DFT results

According to PET-MAD-S 1.6 (machine-learned potential), orthorhombic Pb4SnSeS4 [No. 44] has a formation energy of -0.64 eV per atom.